DFT results

- Co$_3$NbSi$_4$ (space group #146): PET-OMat-S (machine-learned potential) softest optical mode frequency at q = 0 (negative if unstable) 111.2 cm-1
- AlHf$_2$N (space group #160): PET-OMAD-S (machine-learned potential) softest optical mode frequency at q = 0 (negative if unstable) 110.0 cm-1
- Ag9Au (space group Pmmm): PET-MAD-S 1.6 (machine-learned potential) softest optical mode frequency at q = 0 (negative if unstable) 26.34 cm-1
- Al$_2$CoCu (space group #123): WC softest optical mode frequency at q = 0 (negative if unstable) 105.6 cm-1
- Cu$_4$Co$_3$ (space group #160): PET-OMat-S (machine-learned potential) softest optical mode frequency at q = 0 (negative if unstable) 51.83 cm-1
- RuMo$_3$V$_4$ (space group #123): PET-OMat-S (machine-learned potential) softest optical mode frequency at q = 0 (negative if unstable) 69.57 cm-1
- SnGe2Si2 (space group Imm2): SevenNet-0 (machine-learned potential) softest optical mode frequency at q = 0 (negative if unstable) 44.40 cm-1
- SnAl$_8$ (space group #139): PBEsol softest optical mode frequency at q = 0 (negative if unstable) 74.04 cm-1
- Ge4SeTe3 (space group Cm): SG4 softest optical mode frequency at q = 0 (negative if unstable) 58.69 cm-1
- C10H8BF2N2 (space group P-1): rVV10 softest optical mode frequency at q = 0 (negative if unstable) 31.39 cm-1
- C18H4Cl4As4S4 (space group P-1), at 0.5 GPa: rVV10 softest optical mode frequency at q = 0 (negative if unstable) 35.16 cm-1
- BiLa$_3$Se$_2$ (space group #164): PET-OMat-S (machine-learned potential) softest optical mode frequency at q = 0 (negative if unstable) 69.14 cm-1
- Y2Sb (space group P4/nmm): vdW-DF-cx softest optical mode frequency at q = 0 (negative if unstable) 75.87 cm-1
- Ti3PtO (space group Pm-3m): PBEsol softest optical mode frequency at q = 0 (negative if unstable) 115.9 cm-1
- Ti$_2$CSb (space group #194): HSE06 softest optical mode frequency at q = 0 (negative if unstable) 83.65 cm-1
- zinc diphosphate (Zn$_2$P$_2$O$_7$) (space group #14): PET-OMat-S (machine-learned potential) softest optical mode frequency at q = 0 (negative if unstable) 70.49 cm-1
- CdCu$_2$GeS$_2$Se$_2$ (space group #5): MACE-MPA-0 (machine-learned potential) softest optical mode frequency at q = 0 (negative if unstable) 53.91 cm-1
- GaSr$_2$P$_2$O$_8$F$_2$ (space group #14), biaxial ε$_∥$ = +1.5%, (001) plane: r2SCAN softest optical mode frequency at q = 0 (negative if unstable) 60.00 cm-1
- ZnCd$_2$Se$_2$Te (space group #156): MACE-MPA-0 (machine-learned potential) softest optical mode frequency at q = 0 (negative if unstable) 32.41 cm-1
- Cu$_6$NiCo (space group #65): PET-OMat-S (machine-learned potential) softest optical mode frequency at q = 0 (negative if unstable) -64.22 cm-1
- CsAgCdSe2 (space group I-4m2): SevenNet-0 (machine-learned potential) softest optical mode frequency at q = 0 (negative if unstable) 30.02 cm-1
- ordered K$_{0.5}$Na$_{0.5}$AlGe (space group #99): r2SCAN softest optical mode frequency at q = 0 (negative if unstable) 67.36 cm-1
- Mn$_8$CrVHf$_6$ (space group #139): PET-OMat-S (machine-learned potential) softest optical mode frequency at q = 0 (negative if unstable) 48.37 cm-1
- Hg$_4$SnSeTe$_4$ (space group #44): PET-OMat-S (machine-learned potential) softest optical mode frequency at q = 0 (negative if unstable) 15.15 cm-1